{"compound": "InGaZnO4 (amorphous, low density, 4.75 g/cm³)", "system": "In atom (neighbours O at 2.06, 2.12, 2.13, 2.18 and 2.20 Å; nearest metal Ga at 3.01 Å; 4.63 Å from the defect) at an O vacancy (charge +1; the missing O was bonded to 2 Ga and 1 Zn; nearest metals Ga at 1.7 Å, Ga at 1.9 Å, Zn at 2.3 Å, Ga at 3.6 Å and In at 3.8 Å)", "method": "LAK on r2SCAN geometries", "remark": "not checked against measurements; a learned potential made the glass; the isotropic part lacks core polarization; this form is never the stable one in HSE06", "¹¹⁵In Fermi contact hyperfine coupling [MHz]": 126, "¹¹⁵In HFCC (smallest-magnitude principal component) [MHz]": 121, "¹¹⁵In A-tensor principal value (middle by absolute value) [MHz]": 121, "¹¹⁵In hyperfine coupling tensor principal component (largest in magnitude) [MHz]": 136}